First-principles data

Dy(IO3)3 (P21/c, No. 14) by r2SCAN → bulk modulus B0 29 GPa
Sc2HfC2Bi2 (R-3m, No. 166) by r2SCAN+rVV10 → bulk modulus B0 69 GPa
VAs2 (C2/m) by r2SCAN → bulk modulus B0 130 GPa
Na4P2S6 (C2/m, No. 12) by r2SCAN+rVV10 → bulk modulus B0 26 GPa
Mg6HfO8 (Fm-3m, No. 225) by r2SCAN → bulk modulus B0 138 GPa
CoTa3Se6 (P6322, No. 182) by r2SCAN → bulk modulus B0 78 GPa
Co3Be2Al (P-3m1) by r2SCAN → bulk modulus B0 204 GPa
LiCrSi2O6 pyroxene (P21/c, No. 14) by r2SCAN+U → bulk modulus B0 108 GPa
In2SeS2 (P-3m1, No. 164) by r2SCAN → bulk modulus B0 25 GPa
Sn2IrO6 (Cmmm, No. 65) by r2SCAN → bulk modulus B0 230 GPa
La2AlGeO6 (C2/m, No. 12) by r2SCAN → bulk modulus B0 169 GPa
CuAlSi2N4 (Pc, No. 7) by r2SCAN → bulk modulus B0 228 GPa
Ta6MoN7 (P-6) by r2SCAN → bulk modulus B0 360 GPa
Bi31MoAs16SeS31 (Pm, No. 6) by r2SCAN+rVV10 → bulk modulus B0 38 GPa
ordered Zr0.5Ti0.5C (R-3m, No. 166) by r2SCAN → bulk modulus B0 242 GPa
K4MgBr6 (R-3c, No. 167) by r2SCAN+rVV10 → bulk modulus B0 19 GPa
HfTa5O8(PO4)2(P2O7)F3 (P-1, No. 2) by r2SCAN+rVV10 → bulk modulus B0 47 GPa
LiHfAl2 (Fm-3m, No. 225) by PBEsol → bulk modulus B0 77 GPa
Fe5Ni6Ga (P-3m1, No. 164) by r2SCAN → bulk modulus B0 186 GPa
InAsO4 (Cmcm, No. 63) by r2SCAN+rVV10 → bulk modulus B0 85 GPa
Sc2Zr3N6 (C2/m, No. 12) by r2SCAN → bulk modulus B0 189 GPa
TlSrVO5 (C2/c, No. 15) by r2SCAN → bulk modulus B0 83 GPa
Ca2Hf7O16 (P-31m, No. 162) by r2SCAN → bulk modulus B0 191 GPa
Ni3Ga2Al (Cmmm, No. 65) by r2SCAN → bulk modulus B0 177 GPa